Simulation summary

At the PBEsol level, BaCuTe$_{3}$Y (Cmcm, no. 63) shows a median optical transition energy of 3.652 eV. At the r2SCAN level, MgZnGa2Al2O8 (Imm2) (-1% biaxial strain in the (001) plane) shows a median optical transition energy of 12.03 eV, a ΔE vs. the undeformed cell of 1.734 meV per atom and a ⟨σ$_{∥}$⟩ (tension positive) of -2.688 GPa. At the RS-DDH level, ordered AlP$_{0.4}$As$_{0.6}$ (I$\bar{4}$m2, no. 119) (external pressure of 2 GPa) shows a median optical transition energy of 5.623 eV. According to MVS, ScGa2InN4 (Pmm2) has a median optical transition energy of 6.798 eV. According to AK13, Ge$_{2}$PbSSe$_{2}$ (Imm2, no. 44) has a median optical transition energy of 3.225 eV. At the r2SCAN level, Cu$_{2}$Se$_{3}$Si (Cc, no. 9) (biaxial ε$_{∥}$ = +4.5%, (100) plane) shows a median optical transition energy of 3.106 eV, a ΔE vs. the undeformed cell of 34.49 meV per atom and a ⟨σ$_{∥}$⟩ (tension positive) of 5.573 GPa. At the r2SCAN level, Li3N (P6/mmm) shows a median optical transition energy of 4.033 eV and an energy relative to the Pm$\bar{3}$m phase of -13.99 meV per atom. According to mBJ, Co$_{3}$IrP$_{4}$Ti$_{4}$ (P$\bar{4}$3m, no. 215) (at the lattice parameters of Ti$_{4}$Co$_{3}$IrAs$_{4}$) has a median optical transition energy of 3.188 eV.